First-principles data

Compound	Space group	Case	Theory	Remark	Result
clean RuAl(110) surface	-	surface Al atom (bonded to 6 Ru and 3 Al, and to Cl of the adsorbate; level with the adsorbate-free surface's top heavy atom; one of 2 alike) beside reacted WCl5 (split into Cl3W (on Al and Ru) and 2 × Cl (on Al and Ru)), coverage 1.00 per nm²	r2SCAN+rVV10	other products may be lower	distance from Al to its nearest bonded Ru neighbour 2.52 Å; maximum bond distance r_max(Al–Ru) 2.70 Å; shortest Al-Al bond distance 2.88 Å; longest Al–Al bond length 3.00 Å; d(Al–Cl_ads) 2.44 Å
baddeleyite-type hafnium(IV) oxide	-	pair made of a vacant O site and substitutional Si on the Hf site, charge +1, spin 1/2, on the O site with 3 Hf at a mean 2.08 Å, about C1 symmetry, nucleus: O with 4 Hf at 2.16 to 2.29 Å, 5.89 Å from the atom with the most spin	r2SCAN on HSE06 geometries	this charge is never the stable one; in a test radical the isotropic part was over 25% off the all-electron value	isotropic ¹⁷O HFCC -20.7 MHz; anisotropic ¹⁷O hyperfine coupling constant b (A∥ = a + 2b) -1.57 MHz
Si(111):H with one H per top Si	-	etch step (*Si)GeH2Cl → *SiCl + GeH2(g) (GeH2 leaving), 1.15 nm² cell	rev-vdW-DF2//r2SCAN+rVV10	r2SCAN+rVV10 missed its lab check on barriers; the products lie above the transition state; the saddle covers only part of the step	reaction barrier 1.52 eV; overall barrier height with desorption, max(Ej − Ei) for state j after state i 1.73 eV
an isolated pair of neutral He and Lu atoms	-	lowest electronic state found, relative to the separate atoms	scalar-relativistic r2SCAN	not checked against measurements	V(r = 0.1 Å) 8864.6 eV; V(r = 0.125 Å) 6077.1 eV; V(r = 0.15 Å) 4364.7 eV; V(r = 0.2 Å) 2433.2 eV; V(r = 0.25 Å) 1469.4 eV; V(r = 0.3 Å) 951.4 eV
wurtzite Al0.75Sc0.25N containing 8.33 at.% gallium relative to total cations	-	(0001) film at +3% biaxial strain, one quasi-random Al32Sc12Ga4N48 cell, single domain	r2SCAN+rVV10	-	clamped-ion piezoelectric constant e33 -0.34 C/m2; ion-relaxation contribution to e33 3.39 C/m2; C33 at fixed internal atomic coordinates 349 GPa
gas-phase ion-pair formation e⁻ + AsMe2(NHMe) → AsMe2⁻ + NHMe⁺ (rearranged) + e⁻	-	-	PBE0-D3(BJ)//ωB97X-D3(BJ)	not checked against measurements	thermochemical threshold at 0 K 8.08 eV
electron-induced cleavage of a free BH3(OH2) molecule into neutral BH3, the H2O⁺ fragment ion and 2 outgoing electrons	-	-	CCSD(T)//ωB97X-D3(BJ)	not checked against measurements	thermochemical threshold at 0 K 12.98 eV
amorphous In-Ga-Zn oxide (In:Ga:Zn = 2:1:2)	-	In atom (bonded to 5 O; to 6 O without the defect; 2.60 Å from the defect) at an O vacancy holding two H (charge 0; as two H on metals; the missing O was bonded to 2 In, 1 Ga and 1 Zn; nearest metals Zn at 1.9 Å, In at 2.2 Å, Ga at 2.3 Å, In at 2.6 Å and Zn at 3.1 Å)	HSE06 on r2SCAN geometries	such values missed their lab check, which had only other elements; a learned potential made the glass; includes a lasting rearrangement of the glass	C_Q (e²qQ/h) of ¹¹⁵In 171 MHz
second Si–N cleavage intermediate of Si(NH2)3-NHSi(OH)3 (SiN_x cluster model) in aqueous medium with H3PO4 as the attacking reagent	-	3 further explicit waters, etchant at 1 mol/L, associative path; at this point: adduct	ωB97M-V/SMD//B3LYP-D4	-	Wiberg index of the scissile Si–N bond to the leaving group 0.45; IAO charge on the central Si atom 1.76 e; IAO charge q(N) of the leaving atom -0.96 e; Wiberg bond index of the newly formed Si–O bond 0.72
the reaction NH* → H* + N* on Si-terminated CoSi2(111)	-	-	harmonic transition-state theory on r2SCAN+rVV10//rev-vdW-DF2	the same calculation in rev-vdW-DF2 missed its lab check on barriers; the surface itself rearranges	log10 kb (s⁻¹ per site, unit coverages) at 300 °C 0.2
polar o-phase (Pca21) Hf0.5Zr0.5O2 (001) layer between two grounded Si-terminated CoSi2 (001) contacts	-	12 cation planes thick, ordered alloy, fluorite-type CoSi2 strained to fit the film, abrupt single-domain model, polarization counted from cubic fluorite	r2SCAN+rVV10	not checked against measurements	lower principal misfit strain in the electrode fitted to the film (+ tensile, − compressive) -5.1 %; upper principal value of the electrode's lattice-mismatch strain when fitted to the film (positive if stretched) -1.2 %
Al2O3 on In0.5Ga0.5As(110)	-	model's 6 O atoms bonded to two Al in the amorphous Al2O3 in a stack	PBEsol on HSE06 geometries	atoms' shifts narrowly missed their lab check; one small model of the interface; the alloy is an ordered stand-in	mean initial-state O 1s binding energy shift relative to the average in the amorphous Al2O3 interior -1.45 eV; lower end of the range of initial-state O 1s binding energy shifts from the average line inside the amorphous Al2O3 -1.65 eV; maximum initial-state O 1s core-level shift relative to the mean line inside the amorphous Al2O3 -1.21 eV
amorphous SiO2 with 4.1 Si-CH3 per nm²	-	surface C atom (bonded to 4 H; 2.3 Å below the adsorbate-free surface's top heavy atom) beside reacted atomic H (turned into CH4 (with CH3 from the slab, with no bond to the surface)), coverage 0.69 per nm²	r2SCAN on r2SCAN+rVV10 geometries	one small patch, and a learned potential made the glass; other products may be lower	ground-state Bader charge of C -0.05 e; Bader charge on C in the core-hole state, including the charge of the hole -1.13 e
SiCl2 on Ni/Si-terminated NiSi(111)	-	-	detailed balance with unit sticking on r2SCAN+rVV10//rev-vdW-DF2	the same calculation in rev-vdW-DF2 missed its lab check on binding energies	log10 k_des (s⁻¹) at 200 °C -11.8; log10 k_des (s⁻¹) at 300 °C -6.9; log10 k_des (s⁻¹) at 400 °C -3.4
low-density amorphous structure of InGaZnO4 at 5.24 grams per cubic centimetre	-	H atom (of a hydroxyl; nearest O at 0.966 and 2.88 Å; its O has Zn at 2.03 Å (which has 4 O), Zn at 2.08 Å (4 O), Zn at 2.10 Å (4 O)) at interstitial H (charge +1; as a hydroxyl; nearest metals Zn at 2.7 Å, Zn at 2.7 Å, Zn at 2.7 Å, Zn at 3.5 Å and In at 3.8 Å)	r2SCAN	such values missed their lab check, which had only other elements; a learned potential made the glass	²H C_Q 0.301 MHz; asymmetry ηQ of the quadrupole coupling tensor 0.01
gallium monoarsenide	-	substitutional Er on the Ga site, neutral, 1e20 defects/cm³	HSE06 (partly with r2SCAN force constants) + T-matrix and Boltzmann transport	the same calculation in r2SCAN missed its lab check; from a small supercell, whose images affect the defect strongly	κL reduction at 300 K 54 %; increase in thermal resistivity at 300 K 25 m K/kW
h-BN-like bulk AlN (layers kept flat) with 16.7 cat.% Sc filling consecutive basal planes one at a time	-	stress-free, Al40Sc8N48 cell	r2SCAN+rVV10	-	cell volume normalized per cation site 20.64 Å3; lattice constant ratio (c/a) 1.239
reaction NiCl* → Ni* + Cl* on Al/Ni-terminated NiAl(110) precovered with 7.5 Al(CH3) per nm²	-	0.94 nm² cell	harmonic transition-state theory on rev-vdW-DF2	this method missed its lab check on clean surfaces' barriers; the layer rearranges into a higher form than its reference, and a lower one may exist; an adsorbed state may be short-lived; the barrier may be too high, as the path starts above the reactants' lowest state; may be too fast, as any rise to the separated fragments isn't counted; a reactant or product has no intact minimum	log10 of the forward rate coefficient in s⁻¹ at 200 °C 4.2; log10 of the forward rate coefficient in s⁻¹ at 300 °C 5.7; log10 of the forward rate coefficient in s⁻¹ at 400 °C 6.7
4-layer WSe2 nanosheet with mixed stacking (AbA BcB CbC BaB)	-	sites lettered from the bottom, anions in capitals	r2SCAN+rVV10	not checked against measurements	vacuum-aligned VBM at Γ (upper-side vacuum) -5.133 eV; share of the VBM partial charge density in layer 1 from the bottom 7 %; share of the VBM partial charge density in layer 2 from the bottom 35 %; share of the VBM partial charge density in layer 3 from the bottom 44 %; share of the VBM partial charge density in layer 4 from the bottom 14 %; EC − E_vac,top at 0.53 of the Γ→K path -3.858 eV
MoSi2	I4/mmm	C11b structure, in shear on (010) along [100], other stresses relaxed	r2SCAN	past the first instability in r2SCAN	stored elastic energy under 17.5% shear deformation 239.2 meV atom⁻¹; stored elastic energy under 21% shear deformation 331.5 meV atom⁻¹; stored elastic energy under 24.5% shear deformation 431.0 meV atom⁻¹; stored elastic energy under 28% shear deformation 535.6 meV atom⁻¹; stored elastic energy under 31.5% shear deformation 641.3 meV atom⁻¹; stored elastic energy under 35% shear deformation 757.9 meV atom⁻¹
pseudomorphic Al0.25Ga0.75As on GaAs(001)	-	mean line of the regular Ga atoms inside the Al0.25Ga0.75As in a stack	HSE06 ΔSCF	one small model of the interface; the alloy is an ordered stand-in; includes this model's interface dipole	Ga 2p binding energy measured from the GaAs valence-band maximum minus that of gaseous GaCl3 measured from the vacuum level -9.64 eV
reaction BCl(AsH3)⁺(g) → BCl(g) + AsH3⁺(g)	-	-	ωB97M-V//ωB97X-D3(BJ)	not checked against measurements	ΔE of dissociation at 0 K 2.34 eV
decomposition of adsorbed CF3C(O)CO to adsorbed CF3CO and adsorbed CO on the Rh(211) surface	-	-	rev-vdW-DF2	this method missed its lab check	barrier height from the adsorbed reactant to the transition state 0.43 eV
gas-phase reaction SiF3(OiPr) → SiF2(OiPr) + F	-	-	r2SCAN-D4//PBE0-D3(BJ)	-	reaction enthalpy for bond cleavage at 298 K 665.9 kJ/mol
gaseous ReOCl2	-	name: dichlorooxorhenium	PBE0-D3(BJ)//ωB97X-D3(BJ)	not checked against measurements; a ground state's spin is unsure	IP_ad 8.95 eV
gaseous WF(NH2)⁺	-	quartet, cation of: amidofluorotungsten	ωB97X-D3(BJ)	-	ZPE correction 0.742 eV; lowest harmonic frequency 164 cm⁻¹; highest harmonic frequency 3580 cm⁻¹
initially bare MgO(100), after replacing 0.7 O per nm² by 2 Cl each	-	1.41 nm² cell	HSE06//r2SCAN+rVV10	-	valence band maximum of the slab's upper half relative to vacuum -6.61 eV; LUMO level of the upper half of the slab relative to vacuum -1.65 eV
the gas-phase reaction HN(CH3)2 + SiF(OSiH3)3 → HF + Si(OSiH3)3(N(CH3)2)	-	second reactant: a molecular model of a fluoride; surface modeled: silica	r2SCAN-D4//ωB97X-D3(BJ)	not checked against measurements	298 K reaction enthalpy 82.9 kJ/mol
gaseous InCl2(OPh)	-	name: dichloro(phenoxo)indium	ωB97X-D3(BJ)	-	In–Cl interatomic distance (central atom to ligand) 2.283 Å; R_In–O 1.966 Å; Cl–In–Cl valence angle 121 degrees; θ_min(Cl–In–O) 116 degrees; largest Cl–In–O bond angle 123 degrees
one Pd atom on free-standing pristine monolayer 1H-MoS2	-	-	RPBE on r2SCAN+rVV10 geometries	the same calculation in r2SCAN+rVV10 missed its lab check; the top is a crossing of two electronic states	energy at the penetration transition state, referenced to the free atom 4.46 eV
water-induced Ge–O bond scission in aqueous GeCl2(OH)-OGeH3 (a molecular model of GeO2)	-	3 further explicit waters, in pure water, associative path	ωB97M-V/SMD//B3LYP-D4	this method missed its lab check; the change with temperature is unreliable	largest free energy barrier at 80 °C measured from the reactants or any preceding minimum 38.3 kJ/mol; log10 of the per-bond transition state theory rate in s⁻¹ at 80 °C in pure H2O 7.2; largest free energy barrier at 160 °C measured from the reactants or any preceding minimum 52.3 kJ/mol; log10 of the per-bond transition state theory rate in s⁻¹ at 160 °C in pure H2O 6.7
metallic silver	No. 225	freestanding 0.95-nm-thick (111)-oriented thin film, 4 atomic layers, 300 K, current along [1-21]	r2SCAN	not checked against measurements	ballistic conductance per unit width at E − EF = -0.2 eV 10.5 G₀/nm; ballistic conductance per unit width at E − EF = -0.1 eV 10.7 G₀/nm; ballistic conductance per unit width at E − EF = +0.1 eV 10.9 G₀/nm; ballistic conductance per unit width at E − EF = +0.2 eV 10.9 G₀/nm